* Bi2Te3-type indium sesquitelluride in R-3m, #166, phosphorus on the indium site, substitution level 1/14: HSE06 (remark: doubtful: it includes the strain energy of another functional's geometry) ΔE_sub 0.36 eV
* GaAl4P2As3 in R3m, (11-20) surface, 4.0 Å film: r²SCAN calculated band gap 2.35 eV
* SrBiO2Br(010) surface in P21/m, #11, t_film = 4.2 Å: r2SCAN+D3(BJ)-ATM γ_surf 0.54 J/m2
* K2PbSeTe in P21/m, #11: HSE06 average distance from Pb to the nearest atom 2.680 Å